Computed values

[DFT-r2SCAN] (1 1 1)-oriented Heusler AlHfCu2 surface, top layer a half-occupied layer of Cu, then Hf and, on the other side, top layer a half-occupied layer of Cu, then Al: average surface energy = 2.03 J/m^2, tensile surface stress averaged over both faces and all in-plane directions = 2.4 N/m
[DFT-r2SCAN] (0001)-oriented C14 Co2Mg surface (space group P63/mmc), top layer Co, then Mg and, on the other side, top layer Mg, then 3 Co: average surface energy = 1.84 J/m^2, tensile surface stress averaged over both faces and all in-plane directions = 1.7 N/m
[DFT-r2SCAN] TmIr3B2 (thulium iridium boride) (space group P6/mmm), (11-21)-oriented surface, top layer TmIr2B2, then Ir and, on the other side, top layer Ir, then TmIr2B2: average surface energy = 2.04 J/m^2, tensile surface stress averaged over both faces and all in-plane directions = 3.4 N/m
[DFT-r2SCAN] LaYPt2Ga2 (space group P-3m1), (0001) surface, ending in PtGa over Y and, on the other side, ending in La over PtGa: average surface energy = 1.16 J/m^2, tensile surface stress averaged over both faces and all in-plane directions = 1.0 N/m
[r2SCAN+U] Sr2FeRuO6 (strontium iron ruthenium oxide) (space group C2/m), (0 0 1)-oriented surface, top layer a half-occupied layer of Fe, then O: average surface energy = 1.47 J/m^2, tensile surface stress averaged over both faces and all in-plane directions = -1.4 N/m
[DFT-r2SCAN] Sr3TiRuO7 (strontium titanium ruthenium oxide) (space group I4mm), (1 0 3)-oriented surface, top layer O, then Sr, O, Sr, O and RuO and, on the other side, top layer TiO, then O: average surface energy = 1.49 J/m^2, tensile surface stress averaged over both faces and all in-plane directions = -0.2 N/m
[DFT-r2SCAN] Y11Ni4In9 intermetallic (space group Cmmm), (0 1 0)-oriented surface, top layer 2 In, then 2 In and, on the other side, top layer 2 Y, then Y: average surface energy = 1.25 J/m^2, tensile surface stress averaged over both faces and all in-plane directions = 0.7 N/m
[DFT-r2SCAN] Ca3Al2Si2 (space group Immm), (011) surface, ending in Ca over Si and, on the other side, ending in Ca over Ca and Si: average surface energy = 0.99 J/m^2, tensile surface stress averaged over both faces and all in-plane directions = 0.2 N/m